Calculated properties

r2SCAN meta-GGA predicts that a neutral Si self-interstitial in O4SiZn2 in I-42d, #122 (28-atom host supercell) has a maximum host-atom displacement of 1.281 Å.
r2SCAN meta-GGA gives CHfN5Zr5 in Cm, #8 a formation enthalpy of -1.9 eV/atom.